Computed values

Crystal; Space group; Functional; Incompressibility [GPa]
Cr1 Mo3 N4; #187; PET-OMat-S (machine-learned potential); 321